DFT results

Crystal & Symmetry & System & Method & Remark & Result \\
\hline
pristine bixbyite-type In$_{2}$O$_{3}$(111) & - & surface O atom (bonded to 3 In; 0.4 Å below the surface's top heavy atom; one of 3 alike) & r2SCAN ΔSCF on r2SCAN+rVV10 geometries & - & O 1s XPS binding energy on the vacuum scale with single-line experimental calibration 534.51 eV; XPS chemical shift of O 1s from the substrate component -0.43 eV; initial-state contribution to the substrate-referenced oxygen 1s binding-energy shift -0.52 eV; final-state (screening) contribution to the O 1s binding energy shift from the substrate line 0.09 eV \\
OH-terminated α-cristobalite SiO$_{2}$(101), 4.9 single SiOH/nm² & - & reaction Hf-O-H* + Zr(NMe2)4 → Hf-O-Zr(NMe2)3* + HNMe2 (next cycle's ligand exchange; following O-H* + HfCl4 → O-HfCl3* + HCl and then O-HfCl3* + H2O → O-HfCl2(OH)* + HCl and then O-HfCl2(OH)* + H2O → O-HfCl(OH)2* + HCl and then O-HfCl(OH)2* + H2O → O-Hf(OH)3* + HCl; the grafted Hf is bonded to one O and one OH of the surface), 1.63 nm² cell & transition-state theory on HSE06-D3(BJ)//r2SCAN+rVV10 & r2SCAN+rVV10 missed its lab check on barriers; the products lie above the transition state & log₁₀ of the first-order rate constant for reaction from the adsorbed state, in s⁻¹, at 100 °C 10.8; log₁₀ of the first-order rate constant for reaction from the adsorbed state, in s⁻¹, at 200 °C 11.2; log₁₀ of the first-order rate constant for reaction from the adsorbed state, in s⁻¹, at 300 °C 11.4; log₁₀ of the first-order rate constant for reaction from the adsorbed state, in s⁻¹, at 400 °C 11.6 \\
HCOOH(ads) → CHOH(ads) + O(ads) on the Ru(10$\bar{1}$5) surface & - & - & harmonic transition-state theory on r2SCAN+rVV10//rev-vdW-DF2 & the same calculation in rev-vdW-DF2 missed its lab check on barriers & log₁₀ of the forward rate constant k$_{f}$ (s⁻¹) at 200 °C 3.8; log₁₀ of the forward rate constant k$_{f}$ (s⁻¹) at 300 °C 5.3; log₁₀ of the forward rate constant k$_{f}$ (s⁻¹) at 400 °C 6.4; log10 of the site-normalized backward rate constant in s⁻¹ at unit coverages, 300 °C -0.4; log10 of the probability of reaction per surface impingement from the gas at 300 °C 0.0 \\
gas-phase dissociation ZnEt(OH) → Zn(OH) + C2H5 & - & - & CCSD(T)//ωB97X-D3(BJ) & not checked against measurements & bond dissociation energy at 0 K 3.12 eV \\
a-Ta$_{2}$O$_{5}$ slab with 4.7 surface OH per nm² & - & MoCl5 adsorbed on a full inhibitor layer of acetic acid (bound by AcOH + OH* → C2H3O2* + H2O; 3.9 per nm²), less one molecule per cell,, 1.27 nm² cell & transition-state theory on rev-vdW-DF2//r2SCAN+rVV10 & not checked against measurements; one patch of a glass that a learned potential made; the slab has a lower form; with estimated vibrations & Arrhenius activation energy E$_{a}$,des for desorption of the intact molecule, T = 400 °C 1.41 eV; 250 °C rate constant for desorption as the intact molecule, as log10(k/s⁻¹) 3.7; 400 °C rate constant for desorption as the intact molecule, as log10(k/s⁻¹) 6.7; 550 °C rate constant for desorption as the intact molecule, as log10(k/s⁻¹) 8.6 \\
substitutional W on one Al site 1.1 Å below the Al-terminated Al$_{3}$Ta(110) surface & - & - & r2SCAN+rVV10 on rescaled rev-vdW-DF2 geometries & the same calculation in rev-vdW-DF2 missed its lab check on pure metals & substitutional energy of W at the Al site (μ_W and μ_Al from the pure solids) 1.47 eV; impurity segregation energy, E(this site) − E(same site type 4.0 Å deep) -0.31 eV \\
missing silicon atom near the interface of pseudomorphic Si$_{0.5}$Ge$_{0.5}$ on Si(001) & - & 0.7 Å into the Si from interface 1, at a site bonded to 1 Ge + 3 Si & hybrid DFT (HSE06) & one site in one model; the defect moves or rebonds away from this site; this method missed its lab check & E$_{t}$ − E$_{v}$ (-1/-2), Si$_{0.5}$Ge$_{0.5}$ 0.52 eV; energy from the -1/-2 defect transition level up to the Si$_{0.5}$Ge$_{0.5}$ CBM 0.21 eV; thermodynamic transition level ε(-1/-2) relative to the Si valence band maximum 1.03 eV; E$_{C}$ − E$_{t}$ (-1/-2, Si) 0.09 eV \\
polar orthorhombic (Pca21) HfO2 with Ti on 6.25% of the cation sites & - & stress-free, one quasi-random Hf30Ti2O64 cell, uniform polarization reversal with the polar and spacer layers swapping roles & r2SCAN+rVV10 & - & cell volume per cation at the saddle point 34.82 Å³; calculated VBM–CBM gap (at the transition state) 3.83 eV \\
gas-phase dissociation GeCl4(NHMe2) → GeCl4 + HNMe2 & - & - & ωB97M-V//ωB97X-D3(BJ) & not checked against measurements & bond dissociation energy at 0 K 0.33 eV \\
substrate-free ZrO$_{2}$ film with a thickness of 6 cation layers, cut parallel to the (011) plane of the polar Pca21 crystal & - & polar axis c, with 3 H2O taken up on each face and 1 × (H⁺ taken off on the positive face and H⁺ added on the negative face) per 38 Å² cell & r2SCAN+rVV10 & not checked against measurements & E$_{surf}$ (mean of both faces, relative to the crystal and free H2O at 0 K) -0.08 J/m2; total energy referenced to the bulk monoclinic (P21/c) crystal and isolated H$_{2}$O molecules at T = 0 K 4.2 meV per cation; E$_{rel}$ of the parent crystal (reference: bulk monoclinic P21/c) 34.8 meV per cation \\
Rh & Fm$\bar{3}$m & freestanding 0.76-nm-thick (100)-oriented thin film, 4 atomic layers, with 6.9 Cl atoms/nm² adsorbed in an ordered layer on the top face, 300 K, current along [001] & DFT (r2SCAN) & not checked against measurements & conductance per unit width in the ballistic limit 15.0 G₀/nm; ballistic Landauer conductance per cross-sectional area G/A 1.53 ×10¹⁵ S/m²; ballistic conductance per unit area normalised by its bulk value 0.642; σ/σ$_{bulk}$ (same constant τ) 0.374 \\
CH$_{3}$F adsorbed on Cl-terminated Si(100)-(2×1) with one Cl per dimer atom & - & coverage 0.85 per nm², intact & r2SCAN+rVV10 & - & substrate deformation energy E$_{def}$,sub 0.00 eV; adsorbate deformation energy 0.00 eV; interaction energy between the deformed adsorbate and the deformed surface -0.17 eV; dispersion component of the adsorption energy from the nonlocal correlation functional -0.10 eV; ΔZPE_ads 0.02 eV; highest normal-mode wavenumber of the adsorbate in the harmonic approximation 3117 cm⁻¹ \\
[Ga(H$_{2}$O)$_{6}$]³⁺ + CH$_{2}$N$_{5}$⁻ ⇌ [Ga(CH$_{3}$N$_{5}$)(OH)(H$_{2}$O)$_{4}$]²⁺ + H$_{2}$O in water & - & ligand, in any protonation state: 5-aminotetrazolate & ωB97M-V/SMD//B3LYP-D4 with 12 explicit outer waters & this method missed its lab check; the method's mean absolute error on like measurements is 1.8 log units & log10 of the stability constant at 25 °C 4.3; standard Gibbs free energy of reaction at 25 °C -24.5 kJ/mol \\
amorphous-phase HfO$_{2}$, θ(F) = 6.7 nm⁻² & - & reaction Hf* + F* + HI(g) → HfI* + HF(g) at a top Hf atom (originally bonded to 5 F and 1 O), 1.19 nm² cell & rev-vdW-DF2//r2SCAN+rVV10 & not checked against measurements; one patch of a glass that a learned potential made; the surface is metastable, as it has a lower form & energy of reaction for ligand uptake 0.33 eV \\
an N vacancy near the interface of Si3N4 on the polar faces of GaN & - & 4.0 Å into the amorphous Si3N4 from interface 2, the N face, (000-1), of GaN against Si3N4, at a site bonded to 3 Si & HISS & one site in one model; the defect moves or rebonds away from this site; the same calculation in HSE06 missed its lab check & U_eff (q = 0) -1.13 eV \\
Si$_{4}$O$_{5}$N$_{2}$ in the amorphous state & - & reaction Si-O + H2O → Si-OH + H-O of one molecule with one Si-O bond, at one 1.61 Å bond picked as typical, with the attacked Si bonded to 3 O and 1 N, and the leaving O to 2 Si at an angle of 149° to the bond, in the product & r2SCAN+rVV10 & a learned potential made the glass; other bonds change too & Si–O distance for the scissile bond (attacked to departing atom) 2.75 angstrom; r(Si_attacked–O_molecule) 1.68 angstrom; separation between the incoming molecule's O and the transferred H 3.18 angstrom; interatomic distance between the departing O and the migrating H 0.96 angstrom \\